Simulation summary

AlIn₂N₃ in No. 44 by r²SCAN+rVV10 → shear modulus μ 74 GPa, elastic modulus (E) 193 GPa
Hf₂Tb₂O₇ in No. 40 by HSE06 hybrid DFT → electronic part of the relative permittivity (ε_el) 4.01, frequency of the lowest Γ-point optical mode 70 1/cm, max. Gamma-point phonon frequency (incl. LO/TO splitting) 817 1/cm